Calculated properties

| crystal | space group | case | experiment | method | remark | result |
|---|---|---|---|---|---|---|
| Hf3O8Sn | P3m1, trigonal | - | - | DFT (LDA) | - | volumetric mass density 3.728 g/cm3; avg. NN distance r_NN 1.917 Å; cell length a 6.271 Å; lattice constant c 10.23 Å; mean distance between the hafnium site and the 4 closest atoms 1.920 Å |
| 6R-CaSi2 | R-3m, rhombohedral | - | - | DFT (LDA) | - | electronic DOS in a window of about ±0.2 eV centered on the Fermi energy 0.177 states/eV per atom |
| ZrSiN2O | Cm | - | - | DFT-PBE | - | electron effective mass 1.28 m_e |
| GaInSSe | - | 2D slab, -0.5% biaxial strain in its plane | - | DFT (r2SCAN) | - | electron effective mass 0.22 m_e |
| InLi | Pm-3m, cubic | - | InLi (Fd-3m): density = 5.158 g/cm³ (single crystal, 293 K) | DFT-PBEsol | - | cell length a 3.339 Å; volumetric mass density 5.429 g/cm3; avg. NN distance r_NN 2.892 Å |
| HfN6Zr5 | C2/m, monoclinic | +1.5% biaxial strain in the (010) plane | - | PET-OMAD-S (machine-learned potential) | - | average volume per atom 11.9 Å³ per atom |
| MgN2Sn | P3m1, trigonal | -0.8% biaxial strain in the (11-20) plane | - | DFT-PBE | - | (11-20) out-of-plane strain 0.600 % |
| BSb | P3m1, trigonal | - | - | rev-vdW-DF2 | without LO-TO splitting | maximum zone-center phonon frequency (no LO-TO splitting) 562 1/cm |